Simulation summary

[RPBE//r²SCAN+rVV10] clean (0001) surface of ruthenium, reaction APTES → Si(OEt)2(C3H8N)* + OEt* (APTES = (3-aminopropyl)triethoxysilane), 1.01 nm² of surface per supercell (remark: not checked against measurements): ΔE_r for forming the adsorbed products from the non-interacting reactants = 0.71 eV
[rev-vdW-DF2] surface reaction MoF6_ads → MoF5_ads + F_ads on Mo(110) with 7.1 × 10¹⁴ cm⁻² of preadsorbed F, slab area 1.12 × 10⁻¹⁴ cm² per cell (remark: this method puts whole depositions too far uphill; the layer rearranges into a higher form than its reference, and a lower one may exist; an adsorbed state may be short-lived; it may split as it lands): reaction energy with each species adsorbed separately = -1.63 eV